Compound; Space group; Method; Stiffness coefficient c11 [GPa]; Stiffness coefficient c12 [GPa]; Stiffness coefficient c13 [GPa]; Stiffness coefficient c33 [GPa]; Stiffness coefficient c44 [GPa]; Stiffness coefficient c66 [GPa]
Mg2HfFeRh4; P4/mmm; DFT (r2SCAN); 286; 108; 117; 282; 92.0; 81.4